Simulation summary

alpha-Al2O3 (space group R-3c), complex of substitutional Mg on the Al site and substitutional Zn on the Al site, charge -1, spin 1/2, about C1 symmetry, nucleus: O with 3 Al at 1.83 to 1.96 Å and 1 Zn at 2.12 Å, 2.52 Å from the atom with the most spin by HSE06 (remark: HSE06, which gave the structure, may spread the hole too far) => ¹⁷O principal hyperfine coupling constant (smallest in magnitude) 3.45 MHz, ¹⁷O A-tensor eigenvalue of intermediate magnitude 3.68 MHz, principal component of A(¹⁷O) with the largest absolute value -35.4 MHz, A_iso^core(¹⁷O) 10.6 MHz